DFT results

Formula & Symmetry & Case & Theory & Result \\
\hline
tetragonal BaLa$_{2}$O$_{5}$Pd & P4/mbm & (110) surface, top layer half a plane of Ba$_{2}$O$_{2}$, then La & r2SCAN & Δz of surface Ba (positive away from the slab center) -0.20 Å; Δz of surface O (positive away from the slab center) 0.02 Å \\
rhombohedral EuO$_{6}$RhSr$_{3}$ & R-3c & (11-20) surface, top layer 2 Sr, then 2 O & r2SCAN & Δz of surface Sr (positive away from the slab center) -0.22 Å \\
tetragonal B$_{4}$Os$_{4}$Pr & P4$_{2}$/n & (100) surface, top layer half a plane of Pr, then Os & r2SCAN & Δz of surface Pr (positive away from the slab center) -0.23 Å \\
hexagonal antiperovskite Ba$_{3}$NSb & - & (11-20) surface, top layer Ba, then BaSbN & r2SCAN+rVV10 & Δz of surface Ba (positive away from the slab center) -0.23 Å \\